DFT results

r2SCAN gives Rh2BiSb [P21/c] an electrons per atom (filled shells, Sb 5s) of 1.6, a band centre from the Fermi level (filled shells, Sb 5s) of -10.21 eV, an electrons per atom (filled shells, Sb 5p) of 3.1 and a band centre from the Fermi level (filled shells, Sb 5p) of -4.08 eV.